Computed values

Within DFT-PBEsol, Nb5VN3 (space group Cm) is found to have a formation energy of -1.05 eV/atom.
SrCu2SiAs (space group I4mm, No. 107) was studied in DFT-HSE06, where its formation energy equals -0.51 eV/atom.
Within DFT-PBEsol, BaSr2Ga3 (space group P-1) is found to have a formation energy of -0.41 eV/atom.
Within HSE06+D3(BJ), Tl2Ga2STe3 (space group P3m1) is found to have a formation energy of -0.25 eV/atom.
VNICl3 (space group P-1, No. 2) was studied in rVV10, where its formation energy equals -0.88 eV/atom.
MgZn2In2O6 (space group R3m, No. 160) was studied in DFT-r2SCAN, where its formation energy equals -1.88 eV/atom.
Within DFT-PBEsol, Hf2Ru3Sn (space group P-3m1, No. 164) is found to have a formation energy of -0.68 eV/atom.
WMoSi3C5 (space group R3m) was studied in PET-OMat-S (machine-learned potential), where its formation energy equals 0.18 eV/atom.